Simulation summary

Crystal & Case & Functional & Remark & Quadrupole coupling C_Q of ¹⁷O [MHz] \\
\hline
amorphous InGaZnO$_4$ & O atom (bonded to 2 Ga and 1 Zn; 3.71 Å from the defect) at an O vacancy (charge 0; the missing O was bonded to 2 Ga and 1 Zn; nearest metals Ga at 1.6 Å, Ga at 1.6 Å, Zn at 2.0 Å, Zn at 3.8 Å and In at 3.8 Å) & LAK on r2SCAN geometries & such values missed their lab check; a learned potential made the glass & 4.49 \\